{"formula": "Mo6NaSe8", "sg": "R-3, rhombohedral", "xc": "GGA-PBEsol", "magnetic moment [μB per atom]": 0.00}
{"formula": "cubic potassium cesium antimonide", "case": "temperature: 600, doping: 21", "xc": "scattering in proportion to the density of states in r2SCAN with spin-orbit coupling", "Seebeck coefficient with 10²¹ electrons per cm³ at 600 K, with scattering in proportion to the density of states [μV/K]": -26, "Seebeck coefficient with 10²¹ holes per cm³ at 600 K, with scattering in proportion to the density of states [μV/K]": 114}
{"formula": "AlCaSi", "sg": "I41md, tetragonal", "case": "element: Al", "xc": "PBEsol, harmonic", "lowest optical phonon at Γ (negative if imaginary) by PBEsol [cm⁻¹]": 118, "highest phonon at Γ without the LO shift by PBEsol [cm⁻¹]": 434, "lowest phonon among the waves that double the cell (negative if imaginary) by PBEsol [cm⁻¹]": 32, "most imaginary phonon (negative, or 0 if there is none) by PBEsol [cm⁻¹]": 0, "top of the phonon spectrum by PBEsol [cm⁻¹]": 435, "mean phonon frequency by PBEsol [cm⁻¹]": 217}
{"formula": "Cs6OSe2", "sg": "Fm-3m", "xc": "HSE", "theoretical least direct gap [eV]": 2.84}
{"formula": "YSbBr6", "sg": "P-31m, trigonal", "xc": "HSE06+D3", "magnetic moment [μB per atom]": 0.00}
{"formula": "Ba2NaO", "sg": "Cmme, orthorhombic", "xc": "linear response in PBEsol", "electron-phonon coupling λ": 0.14}
{"formula": "Au2Ba3F4", "sg": "I4/mmm, tetragonal", "xc": "r2SCAN+rVV10", "magnetic moment [μB per atom]": 0.00}
{"formula": "BaICl", "sg": "Pnma", "xc": "r²SCAN", "volume [Å³ per atom]": 35.2}
{"formula": "ordered Ta0.5Nb0.5C", "sg": "R-3m, rhombohedral", "xc": "r²SCAN", "magnetic moment [μB per atom]": 0.00}
{"formula": "MoNbTl4S4", "sg": "Pm, monoclinic", "xc": "rev-vdW-DF2", "magnetic moment [μB per atom]": 0.00}
{"formula": "Sb2TeSe2", "sg": "R-3m, rhombohedral", "xc": "r2SCAN+D4", "density [g/cm³]": 6.02, "energy above competing phases [meV/atom]": 50}
{"formula": "zincblende gallium(III) phosphide", "sg": "F-43m, cubic", "xc": "DD-RSH-CAM with spin-orbit coupling", "theoretical excess of the least direct gap over the band gap by DD-RSH-CAM [eV]": 0.58}
{"formula": "Ag5Sr", "sg": "P6/mmm, hexagonal", "xc": "r²SCAN", "phonon-limited resistivity at 300 K [μΩ cm]": 7.8}
{"formula": "Bi2OS2", "sg": "P4/nmm, tetragonal", "xc": "r²SCAN", "electron effective mass [electron masses]": 0.26}
{"formula": "U2Zr3SnSb3", "sg": "P63/mcm", "xc": "r²SCAN", "magnetic moment [μB per atom]": 0.00}
{"formula": "alpha-sodium iridate", "xc": "r²SCAN", "plasmonic quality −ε1/ε2 at 633 nm": 0.00, "reflectance at 633 nm [%]": 10, "transmittance of daylight through a film 10 nm thick [%]": 95, "contrast of the reflectance between polarisations at 633 nm [points]": 5, "mean ε2 of the transitions between bands from 800 to 2500 nm": 6.6, "mean absorption of a small sphere in water from 700 to 1350 nm [μm² per μm³]": 11.0}
{"formula": "MgLi3F2", "sg": "R-3m, rhombohedral", "xc": "r2SCAN+rVV10, for the best-conducting or the mean polarisation", "energy of the lowest plasmon for the best-conducting or the mean polarisation [eV]": 5.69}
{"formula": "Li2SrTe2", "sg": "P-3m1", "case": "element: Sr", "xc": "PET-MAD, harmonic (on a structure that the potential relaxed and DFT didn't)", "lowest optical phonon at Γ (negative if imaginary) by a learned potential [cm⁻¹]": 73, "highest phonon at Γ without the LO shift by a learned potential [cm⁻¹]": 313, "lowest phonon among the waves that double the cell (negative if imaginary) by a learned potential [cm⁻¹]": 37, "most imaginary phonon (negative, or 0 if there is none) by a learned potential [cm⁻¹]": 0, "top of the phonon spectrum by a learned potential [cm⁻¹]": 360, "mean phonon frequency by a learned potential [cm⁻¹]": 167}
{"formula": "lithium tetrahydroborate (LiBH4)", "sg": "Cc, monoclinic", "xc": "r2SCAN+rVV10", "density [g/cm³]": 0.75, "cohesive energy [eV/atom]": 3.24, "experiment": "LiBH4 (orthorhombic, Pnma): density = 0.66 g/cm³"}
{"formula": "yttrium monocarbide (YC)", "sg": "C2/m, monoclinic", "xc": "r²SCAN", "magnetic moment [μB per atom]": 0.00}
{"formula": "Li2Al2Si3O10", "sg": "P3121", "xc": "r²SCAN", "formation energy [eV per atom]": -3.02}
{"formula": "BeCu4Hf", "sg": "R3m, rhombohedral", "xc": "r²SCAN", "share of sunlight that a flat surface absorbs [%]": 35, "plasmonic quality −ε1/ε2 at 800 nm": 0.00, "reflectance at 800 nm [%]": 69, "transmittance of daylight through a film 10 nm thick [%]": 16}
{"formula": "PbHgSnTe3", "sg": "R3m", "xc": "r2SCAN+rVV10", "remark": "without LO-TO splitting", "highest zone-center phonon [cm⁻¹]": 153}
{"formula": "ZnCd2O3", "sg": "Cmc21, orthorhombic", "xc": "r2SCAN with independent particles and r2SCAN's gap, where absorption reaches 1 per μm", "photon energy at which absorption reaches 1 per μm [eV]": 0.43}